Calculated properties

Q: What does ωB97X-D3(BJ) give for gaseous MoO2(OMe)2 (name: dimethoxodioxomolybdenum)?
A: The min. Mo-O distance (centre to ligand) is 1.677 Å, the longest Mo(center)–O(ligand) distance is 1.855 Å, the smallest O–Mo–O valence angle is 109 ° and the largest oxygen–molybdenum–oxygen bond angle is 110 °.

Task: estimate the ωB97X-D3(BJ) result for gaseous MoO2Cl(OEt) (name: chloro(ethoxo)dioxomolybdenum).
Answer: min. Mo-O distance (centre to ligand) 1.669 Å, longest Mo(center)–O(ligand) distance 1.840 Å, Mo–Cl interatomic distance 2.264 Å, smallest ∠(Cl–Mo–O) 109 °, widest angle at molybdenum between Mo–Cl and Mo–O bonds 110 ° and ∠O–Mo–O 109 °